At the PET-OMat-S (machine-learned potential) level, Fe4CoPd (space group Pm) shows a lowest Γ-point phonon frequency excluding acoustic modes (imaginary reported as negative) of 57.52 cm⁻¹. According to PET-OMat-S (machine-learned potential), Ga2Pt4MnRe (space group R-3m) has a lowest Γ-point phonon frequency excluding acoustic modes (imaginary reported as negative) of 33.26 cm⁻¹.